DFT results

| Crystal | Symmetry | Case | Theory | Result | expt. |
|---|---|---|---|---|---|
| NaGaP(201) surface | C2/m, #12 | - | r²SCAN+rVV10 | surface energy σ 0.5 J m⁻² | - |
| La<sub>4</sub>PbSb<sub>2</sub>(321) surface | I-42d, #122 | - | r²SCAN+rVV10 | surface energy σ 1.0 J m⁻² | - |
| A15 Mo3Al | Pm-3n | (211) surface | r²SCAN | work function 4.3 eV | - |
| Sr2NiScPO3 | P4/nmm | - | GGA-PBEsol | bulk elastic modulus 103 GPa | - |
| ordered Ga<sub>0.75</sub>Al<sub>0.25</sub>N(013) surface | Pm, #6 | - | r²SCAN+rVV10 | surface energy σ 2.3 J m⁻² | - |
| ordered MgSnAs<sub>0.5</sub>P<sub>1.5</sub> | C2, #5 | - | HSE | computed minimum direct band gap 1.92 eV | - |
| matlockite-type strontium fluorochloride | - | - | r²SCAN+rVV10 | shear modulus of elasticity 30 GPa; Young modulus 76 GPa | - |
| chalcopyrite copper gallium telluride | - | - | DD-r²SCANH with spin-orbit coupling | smallest vertical gap relative to the band gap E<sub>g</sub>, both from DD-r2SCANH 0.00 eV | - |
| half-Heusler MnPdSb | F-43m, #216 | - | r²SCAN | shear modulus of elasticity 29 GPa; Young modulus 80 GPa | - |
| KBiO<sub>2</sub> | C2/c, #15 | - | HSE | computed minimum direct band gap 2.62 eV; computed E<sub>g</sub> (with SOC) 2.59 eV | - |
| UTaC<sub>2</sub> | R-3m, #166 | - | GGA-PBEsol | net magnetic moment μ 0.0 μB/atom | - |
| Ti<sub>2</sub>VIn | P4/mmm, #123 | - | GGA-PBEsol | shear modulus of elasticity 57 GPa; Young modulus 149 GPa | - |
| Tl<sub>2</sub>BaO<sub>2</sub> | R-3m, #166 | - | HSE | computed bandgap 2.4 eV | - |
| Pd<sub>5</sub>Ge<sub>2</sub>(11-2) surface | C2/c, #15 | - | RPBE | surface energy σ 0.8 J m⁻² | - |
| ErRhP | I4<sub>1</sub>md, #109 | - | r²SCAN | volume 18 Å³ per atom | - |
| Mg2Si | Fm-3m | - | r²SCANh | computed bandgap 0.8 eV | band gap = 0.77 eV (antifluorite, 0 K) |
| MgZr<sub>5</sub>N<sub>6</sub>(131) surface | C2/m, #12 | - | r²SCAN | surface energy σ 1.5 J m⁻² | - |
| Al<sub>5</sub>C<sub>3</sub>N | P6<sub>3</sub>/mmc, #194 | point defect Cl<sub>i</sub> | the study of a defect (r²SCAN, against HSE06's band edges, with one trapped carrier's self-interaction removed) | ΔE<sub>f</sub> of the defect at midgap under optimal growth conditions for its formation 7.07 eV; interstitial formation energy at mid-gap (elemental reference) 4.82 eV | - |
| Y2Hf2N3 | R-3m | - | r²SCAN | formation energy -1.6 eV/atom | - |
| Ca2Pt2Sn3 | Cmcm | - | r²SCAN+rVV10 | volume 23 Å³ per atom | - |
| Ag<sub>2</sub>NiGeO<sub>4</sub> | P2/m, #10 | - | r²SCAN+U | formation energy -1.2 eV/atom | - |
| SrCa5O6 | C2/m | (131) surface | the study of adsorption in HSE06 (starting from r²SCAN's structures) | HSE06-calculated fluorine adsorption energy ΔE_F 1.108 eV | - |
| ilmenite-type magnesium metastannate(11-20) surface | R-3, #148 | against: InP | band alignment (HSE06, as a correction to r²SCAN) | E<sub>CBM</sub> − E<sub>CBM</sub>(InP) at the HSE06 level -0.24 eV; E<sub>v</sub>(InP) − E<sub>v</sub> at the HSE06 level 3.40 eV; minimum band offset relative to InP (HSE06) -0.24 eV | - |
| ScZn<sub>2</sub>Ge<sub>2</sub> | Cmcm, #63 | - | r²SCAN | volume 17 Å³ per atom | - |
| Rb<sub>3</sub>SmF<sub>6</sub> | P2<sub>1</sub>/c, #14 | - | r²SCAN+rVV10 | formation energy -3.6 eV/atom | - |
| sulvanite-type copper tantalum selenide | - | - | r²SCAN+rVV10 | net magnetic moment μ 0.0 μB/atom | - |
| La<sub>3</sub>Rh<sub>4</sub>P<sub>4</sub>(107) surface | Immm, #71 | - | r²SCAN | surface energy σ 1.1 J m⁻² | - |
| OsSi<sub>15</sub>B<sub>8</sub>P<sub>8</sub> | C2, #5 | - | r²SCAN | volume 15 Å³ per atom | - |
| K<sub>2</sub>SiTe<sub>5</sub> | I4/mcm, #140 | - | HSE | computed minimum direct band gap 1.10 eV; computed E<sub>g</sub> (with SOC) 0.89 eV | - |
| K<sub>2</sub>HgSnSe<sub>4</sub>(211) surface | I-42m, #121 | - | r²SCAN+rVV10 | surface energy σ 0.5 J m⁻² | - |
| Tl<sub>2</sub>MgSnSe<sub>4</sub> | I-42m, #121 | - | HSE | HSE06 hole complexity factor 1.7; smallest principal hole effective mass (HSE06) 0.32 m_0; HSE06-calculated hole mass m<sub>h</sub> along the highest-mass direction 2.64 m_0; smallest HSE06 direct gap between the top two valence bands near the band edge 0.95 eV; assured hole complexity factor calculated with the HSE06 hybrid functional 1.7; assured valence-band density of states effective mass at the HSE06 level 0.66 m_0 | - |
| La4P3Se | Cmmm | - | r²SCAN+rVV10 | volume 28 Å³ per atom | - |